Calculated properties

SiMe3(OMe) adsorbed on amorphous SiO2 with 4.1 Si-CH3 per nm² (intact molecule, surface coverage 0.69 nm^-2) was studied in rev-vdW-DF2//r2SCAN+rVV10 (remark: not checked against measurements; one small patch, and a learned potential made the glass), where its E_ads (negative for stable adsorption) equals -0.51 eV.
the reaction Ru(hfac)2(CO)* → Ru(hfac)(CO)* + hfac* on Ru(0001) (hfac: hexafluoroacetylacetonate) was studied in rev-vdW-DF2 (remark: this method puts whole depositions too far uphill), where its energy of reaction with all species adsorbed separately equals 0.01 eV.
W(CO)6 adsorbed on the β-Si3N4(0001) surface bearing 6.0 F and 6.0 NH groups per nm² (intact molecule, surface coverage 0.67 nm^-2) was studied in r2SCAN+rVV10, where its deformation energy of the substrate equals 0.00 eV, its distortion energy of the adsorbate, E_dist,ads equals 0.00 eV, its adsorbate-surface interaction energy E_int at the adsorbed geometry equals -0.55 eV and its nonlocal dispersion component of E_ads equals -0.34 eV.
An In atom (neighbours O at 2.07, 2.08, 2.36, 2.39 and 2.39 Å; nearest metal Ga at 3.05 Å; 2.01 Å from the defect) at an O vacancy (charge +1; the missing O was bonded to 1 In and 2 Ga; nearest metals Ga at 1.7 Å, In at 2.0 Å, Ga at 2.4 Å, Zn at 2.7 Å and Ga at 3.6 Å) in amorphous In-Ga-Zn oxide (In:Ga:Zn = 1:2:1) was studied in HSE06 on r2SCAN geometries (remark: not checked against measurements; a learned potential made the glass; this method's Ga and In couplings were 30 to 70% too small in two measured radicals; the isotropic part lacks core polarization; this form is never the stable one in HSE06), where its isotropic part of the ¹¹⁵In hyperfine tensor equals 1287 MHz, its weakest principal hyperfine coupling to the indium-115 nucleus equals 1234 MHz, its intermediate-magnitude principal value of the ¹¹⁵In hyperfine tensor equals 1236 MHz and its ¹¹⁵In hyperfine coupling tensor principal component (largest in magnitude) equals 1390 MHz.